Computed values

TPSS run on MnIr3 [Pm-3m] finished: density of states within about 0.2 eV of the Fermi energy = 1.039 states/eV per atom, avg. Fermi velocity v_F = 3.564 10⁵ m/s, spin polarization near the Fermi level = 62.34 %, largest atomic spin magnetic moment = 2.958 μB
LDA run on PbRhF6 [R-3] finished: density of states within about 0.2 eV of the Fermi energy = 0.864 states/eV per atom, spin polarization near the Fermi level = -72.75 %, largest atomic spin magnetic moment = 0.473 μB